According to HSE06+rVV10 on r2SCAN+rVV10 geometries, one Cs atom on free-standing monolayer GaSe with one Se vacancy in the upper face (remark: the same calculation in r2SCAN+rVV10 missed its lab check) has an adsorption energy at the most stable site, relative to the isolated atom (positive = bound) of 2.52 eV and a lowest-energy-site energy with respect to an adatom on the pristine monolayer of -1.26 eV.
According to HSE06, the Cr_B defect in c-boron nitride (charge 0, spin 3/2, about C2v symmetry, nucleus: Cr with 4 N at 1.81 to 1.82 Å, part of the defect and with the most spin) (remark: transition-metal guests' couplings missed their lab check; the orbital term is left out, and may be large) has an isotropic component of the chromium-53 hyperfine tensor of 16.2 MHz and a chromium-53 anisotropic hyperfine coupling T (A∥ = a_iso + 2T) of 5.28 MHz.
According to PBEsol, Bi at the Σ19 (116)[1-10] symmetric tilt grain boundary in bcc Mo (one solute atom per 0.61 nm²) (remark: only its sign in r2SCAN was checked against measurements) has a Rice-Wang change in work of separation per solute atom, solute left in its as-cleaved position (negative if embrittling) of -1.66 eV.
According to PBEsol, perovskite-structured PbTiO3 (film orientation: (110), biaxial strain: +2%, SG: P1) (remark: not checked against measurements) has a ΔE_strain relative to the unstrained structure of 92.0 meV per formula unit and an average in-plane stress (tensile positive) of 5.4 GPa.
According to HSE06 ΔSCF on r2SCAN+rVV10 geometries, a C atom (bonded to 3 H and N; C-N 1.49 Å) of intact adsorbed Zr(NEtMe)4 on pristine β-Si3N4(0001) (areal coverage of 0.67 per square nanometer) (remark: its lab check passed, but had no case like this; the surface is metastable, as it has a lower form; partly dissociated, with a bond stretched by over 18%) has an E_B(C 1s) (adsorbate-free surface E_vac = 0, calibrated to one experimental line) of 290.47 eV.
According to PBEsol ΔSCF on r2SCAN+rVV10 geometries, an N atom (in a molecule with no bond to the surface; bonded to N and C) of intact adsorbed benzotriazole on hydroxylated α-Al2O3(0001) (15.3 bridging OH/nm²) (areal coverage of 0.73 per square nanometer) (remark: not checked against measurements) has a core-level N 1s binding-energy shift (relative to N bonded to N and C in gaseous benzotriazole) of -1.21 eV.
According to PBEsol, oxygen-deficient Sc-doped rutile TiO2 (2 Ti-site Sc and 1 O vacancy in 8 f.u.) (most stable configuration found, (101)-oriented film pseudomorphic on IrO2, P1 symmetry) (remark: not checked against measurements; the film keeps a shear from its dopants' order) has an in-plane strain ε_∥ applied via the basal lattice parameter (> 0 for tension) of -3.75 % and an in-plane strain ε_∥ applied via c (> 0 for tension) of 3.66 %.
According to r2SCAN-D4/SMD//B3LYP-D4, the aqueous cleavage of the Zr-O bond of Zr(OH)3-OSi(OH)3 (a cluster model of a silicate of Zr) by F⁻ (3 further explicit waters, etchant at 1 mol/L, a path on which the metal first binds the new group) (remark: this method missed its lab check; includes the metal's uptake of water; the metal may hold too few waters; forms with a further bridge, which can be much lower, were left out) has a free energy ΔG at 25 °C of the first activated complex, in which Zr-F forms as Zr-O breaks, taking the separated reactants as zero of -15.1 kJ/mol.